CrPt5P (chromium platinum phosphide) (space group P4/mmm), neutral chromium-on-platinum antisite defect (12-fold site), cell size N_atoms = 28 | PBEsol+DMFT | largest persistent d-electron local moment in the paramagnet 3.798 Bohr magnetons | largest instantaneous d-shell moment m_inst 3.977 Bohr magnetons
wurtzite BeO (space group P63mc), ruthenium substitutional on beryllium, doped with 25% ruthenium | PBEsol+DMFT | largest persistent d-electron local moment in the paramagnet 0.202 Bohr magnetons | largest instantaneous d-shell moment m_inst 1.597 Bohr magnetons